Computed values

* willemite-II trisilicon tetranitride: MACE-MPA-0 (machine-learned potential) energy relative to the P31c structure 112.8 meV/atom